formula; system; functional; remark; result
PF₃/Pt(111); surface cell area 1.29 nm²; RPBE//rev-vdW-DF2; a forced packing, past saturation; "mean adsorption energy per adsorbate (negative if bound) (6.2 per nm²) -0.10 eV; mean adsorption energy per adsorbate (negative if bound) (7.0 per nm²) 0.31 eV"
F⁻-induced Si–H bond scission in the SiGe model cluster Si(GeH₃)(OH)₂–H in water; 3 additional explicit water molecules, 1 M etchant, associative mechanism; LC-ωPBE-D3(BJ)/SMD//B3LYP-D4; this method missed its lab check; "Gibbs energy of the reactant complex relative to the separated reactants (25 °C) 22.1 kJ/mol; Gibbs energy of the first transition state relative to the separated reactants (Si-F forms, 25 °C) 45.5 kJ/mol; Gibbs energy of the first intermediate relative to the separated reactants (adduct, 25 °C) 36.1 kJ/mol; Gibbs energy of the second transition state relative to the separated reactants (Si-H breaks, 25 °C) 79.5 kJ/mol; Gibbs energy of the second intermediate relative to the separated reactants (with the bond broken and a new group on the center, 25 °C) 65.1 kJ/mol; Gibbs energy of the third transition state relative to the separated reactants (H transfer, 25 °C) 80.5 kJ/mol"
amorphous InGaZnO4; O atom (bonded to 1 In and 2 Ga at 1.83 to 2.17 Å), defect-free, quenched sample 7; DFT (r2SCAN); "such values missed their lab check; a learned potential made the glass"; "quadrupole coupling C_Q of ¹⁷O 4.76 MHz; field-gradient asymmetry η 0.47"
dissociative ionization of gaseous SnFBr into SnF + Br⁺ + 2 e⁻ by electron impact; -; ωB97M-V//ωB97X-D3(BJ); not checked against measurements; thermochemical threshold energy at 0 K 15.09 eV